DFT results

When the CH adsorbate on Ni(111) is calculated with RPBE//rev-vdW-DF2 (remark: the same calculation in rev-vdW-DF2 missed its lab check), the formation energy with CH4(g) and H2(g) as reference states is 1.43 eV.

We ran DFT-PBEsol on Pca2₁ ZrO2 with 6.25% Sc on cation sites, compensated by vacancies on 1.56% of O sites (single-domain (001) epitaxial film at +2% in-plane biaxial strain, single Zr30Sc2O63 SQS, 1 ∥ long axis, 3 ∥ polarization defined relative to the fluorite phase) (remark: not checked against measurements) and found that its e33 is -1.99 C m⁻², its e31 is -2.59 C m⁻², its e32 is -1.94 C m⁻², its e15 is -0.51 C m⁻² and its e24 is 0.58 C m⁻².

We ran DFT-HSE06 on a Si–vacancy defect pair (Si_Sn–Vac_Sn) in rutile stannic oxide (P42/mnm, No. 136) (in the lowest-energy configuration along its migration path) (remark: a rival form or path lies close; not checked against measurements) and found that its charge-state -4 relaxation volume, Fermi level pinned to the valence band edge is -3.0 Å^3 and its relaxation volume ΔV_rel of the -4 charge state, Fermi energy at the conduction band edge is -38.2 Å^3.

We ran rev-vdW-DF2 on Rh(cyclo[C(CHCH3)CHCHCHCH])(cod) adsorbed on Rh(111) (cod: 1,5-cyclooctadiene) (remark: some starts fell apart, so it may be short-lived) and found that its net charge of the adsorbed species by Bader analysis is 0.01 e, its ΔΦ_ads at an area of 1.57 nm² per adsorbate is -1.28 eV and its maximum harmonic vibrational wavenumber of the adsorbate is 3059 cm-1.

We ran DFT-r2SCAN on an O vacancy with added H near the interface of amorphous HfO2 on amorphous InGaZn4O7 (1.8 Å into the amorphous HfO2 from interface 1) (remark: one site in one model; the defect moves or rebonds away from this site; a lower structure may be missing; includes a wider rearrangement of the stack; not checked against measurements) and found that its energy gain on capture of a free H atom (positive if bound) without change of the charge state +2 is 0.01 eV.

We ran DFT-PBEsol on Mg at the coincidence interface of Mo(110) with Ti-terminated TiN(111) (one solute atom per 0.98 nm², matched at 14:13 surface cells, rotated by 0.8°, TiN strained by 0.2% and -2.7%) (remark: not checked against measurements; an idealized interface, with no sites tried inside the TiN) and found that its solute segregation energy to the lowest-energy site from a substitutional site in bulk Mo (negative if bound) is -0.01 eV.

When an N atom (bonded to 2 C) of intact adsorbed 1,2,4-triazole on half-monolayer (2×1) phase of O in triply coordinated sites on Mo(110) (surface coverage 0.89 nm⁻²) is calculated with RPBE ΔSCF on r2SCAN+rVV10 geometries (remark: its lab check passed, but had no case like this), the N 1s binding energy (referenced to the Fermi level, calibrated to one measured line) is 399.04 eV.

We ran scalar-relativistic r2SCAN on a two-atom system of uncharged S and Rb in free space (lowest state found, positive when the dipole vector (− to +) points toward Rb) and found that its electric dipole moment μ(r = 1.8 Å) is 3.86 D, its electric dipole moment μ(r = 2 Å) is 5.82 D, its electric dipole moment μ(r = 2.2 Å) is 7.04 D and its electric dipole moment μ(r = 2.4 Å) is 8.09 D.

We ran DFT-r2SCAN on an O vacancy (charge +1) in non-crystalline In–Ga–Zn oxide with [In]:[Ga]:[Zn] = 2:1:1 (remark: not checked against measurements; a learned potential made the glass; such forms are almost never the stable ones; some sites may ionize in a larger cell) and found that its standard deviation of the full EPR spectrum due to In, Ga and H hyperfine coupling, averaged over 24 sites is 207.9 mT, its second-moment width √M2 of the whole EPR spectrum from In, Ga and H hyperfine couplings (lowest of 24 sites) is 50.3 mT, its highest root-mean-square width of the overall ESR hyperfine envelope from In, Ga and H nuclei among 24 sites is 417.6 mT and its spread in overall ESR rms width from combined In, Ga and H hfs (1σ over 24 sites) is 112.4 mT.

We ran transition-state theory on r2SCAN+rVV10 on methoxo(methyl)bis(methylcyclopentadienyl)hafnium adsorbed on a full inhibitor layer of butylphosphonic acid (bound by BuPO3H2 → PC4H10O3* + ½ H2; 5.7 per nm²) on pristine Ru(0001) (lateral cell area 1.57 nm², under 10 Pa of gas) (remark: not checked against measurements; the reference layer relaxed to a lower form; with estimated vibrations) and found that its base-10 logarithm of the equilibrium fractional coverage of the intact adsorbate at 250 °C, without reactions is -9.3.

We ran transition-state theory with Eckart tunneling on PBE0-D3(BJ)//ωB97X-D3(BJ) on the reaction HfF4(g) + SiH2Cl2(g) → Hf(SiHCl2)F3(g) + HF(g) (remark: not checked against measurements) and found that its decadic logarithm of the reaction rate constant in cm³ per molecule per second at 100 °C in the high-pressure limit is -40.4, its decadic logarithm of the reaction rate constant in cm³ per molecule per second at 200 °C in the high-pressure limit is -34.8, its decadic logarithm of the reaction rate constant in cm³ per molecule per second at 300 °C in the high-pressure limit is -31.1 and its decadic logarithm of the reaction rate constant in cm³ per molecule per second at 400 °C in the high-pressure limit is -28.5.

We ran r2SCAN with semicore states on an In atom (bonded to 6 O at 2.11 to 2.24 Å) in non-crystalline In–Ga–Zn oxide with [In]:[Ga]:[Zn] = 2:2:1 (quenched sample no. 2, free of defects) (remark: such values missed their lab check, which had only other elements; a learned potential made the glass) and found that its C_Q(¹¹⁵In) is 154 MHz.

When Er-doped wurtzite AlN with Er on 16.7% of cation sites (zero stress, one Al40Er8N48 special quasirandom structure (SQS)) is calculated with DFT-HSE06 (remark: the same calculation in r2SCAN+rVV10 missed its lab check), the kt^2 is 10.4 %.

When the reaction between the adsorbates Ti(N(CH3)2)2Cl2 and AlH(CH3)2 that leaves Ti(N(CH3)2)2Cl and AlH(CH3)2Cl bound to the aluminum-terminated (110) face of gamma-TiAl is calculated with RPBE//rev-vdW-DF2 (remark: the saddle is only one stage's, and another may be higher; DFT didn't follow the whole path), the barrier height from the separately adsorbed reactants is 0.74 eV.

When the ion-pair process e⁻ + YCl3(PH3) → [YCl3]⁻ + [PH3]⁺ + e⁻ (gas phase) is calculated with ωB97M-V//ωB97X-D3(BJ) (remark: not checked against measurements), the 0 K thermochemical threshold energy is 9.20 eV.

When Ru diffusing interstitially in 2H-aluminum nitride (path: the lowest for long-range travel within one plane, charge +2) is calculated with DFT-r2SCAN (remark: a rival form or path lies close; not checked against measurements), the migration volume (positive if pressure raises the barrier) is 6.7 Å^3, the rate of change of the diffusion barrier with equibiaxial tensile strain in the (001) plane is 13 meV/%, the (∂Em/∂ε)_min over orientations, uniaxial stress along [100], tension positive is -15 meV/% and the (∂Em/∂ε)_max over orientations, uniaxial stress along [100], tension positive is 35 meV/%.